First-principles data

ordered Sr0.5Ca0.5Ni2F6 (space group C2/m, No. 12); DD-RSH-CAM; magnetization M 0.44 μB/atom
TiSn3S7Te (space group P3m1, No. 156); DFT (PBEsol); electronic density of states near the Fermi level (within about 0.4 eV) 0.304 states/eV per atom
ZrAg4 (110) (space group I4/m, No. 87), 9.2 Å thick layer; HSE06 hybrid DFT; calculated energy band gap 0.00 eV
Cu2ZnGa2Se5 (space group Cm, No. 8); HSE06 hybrid DFT; photon energy at which the absorption coefficient reaches 10 μm⁻¹ 2.317 eV; reflectance R at λ = 589 nm 26.19 %; n(589 nm) 3.057; Im(ñ) at 589 nm 0.329; n(193 nm) 2.555; Im(ñ) at 193 nm 1.694
Sb3O4Cl (space group P2/c, No. 13); HSE06 hybrid DFT; calculated max. energy gap near E_F 3.920 eV; calculated HOMO-LUMO gap 3.920 eV
La4Ti3O12 (space group R-3, No. 148), Ti-site Mn (MnTi) (site 2 of 2), 1 of 6 replaced; HSE06 hybrid DFT (remark: doubtful: it includes the strain energy of another functional's geometry); ΔE_sub 4.92 eV
Sr4MgZn3 (space group Pmm2), Y substituting for Sr (next to 2 Mg and 5 Zn), 1 in 16; DFT (PBEsol); electronic density of states near the Fermi level (within about 0.4 eV) 0.883 states/eV per atom
Hf3NbCo2 (space group P4/mmm); DFT (PBEsol); average volume per atom 16.4 A^3/atom
Sr3Al2As4 (space group C2/c); HSEsol; calculated max. energy gap near E_F 1.753 eV; calculated HOMO-LUMO gap 1.753 eV
half-Heusler TiIrAs, As-site Sb (SbAs), 1 of 16 replaced; evGW0@r²SCAN; calculated max. energy gap near E_F 0.936 eV; calculated HOMO-LUMO gap 0.936 eV
Ag2CdSiSeTe3 (010) (space group Cm, No. 8), 4.4 Å thick layer; r²SCAN+D3(BJ) (remark: doubtful: it includes the strain energy of another functional's geometry); γ_surf 0.42 J/m^2
Sc6Cu5Zn (space group Cmmm, No. 65), Sc-site W (WSc) (next to 7 Cu, 6 Sc and 1 Zn), 1 of 18 replaced; HSE06 hybrid DFT; electronic density of states near the Fermi level (within about 0.4 eV) 0.565 states/eV per atom
6R-TaS2 (space group R3m); PBEsol+D3(BJ); electronic density of states near the Fermi level (within about 0.4 eV) 0.482 states/eV per atom
K2BaCd2Te4 (space group C2/m); SevenNet-0 (machine-learned potential) (remark: without LO-TO splitting); highest-frequency Γ mode without LO–TO splitting 133 cm-1
Y3C2 (11-20) (space group P-3m1, No. 164), 3.6 Å thick layer; SG4 (remark: doubtful: it includes the strain energy of another functional's geometry); γ_surf 1.31 J/m^2
PtNiAl3 (11-20) (space group P3m1, No. 156), 8.2 Å thick layer; r²SCAN+rVV10 (remark: doubtful: it includes the strain energy of another functional's geometry); γ_surf 1.89 J/m^2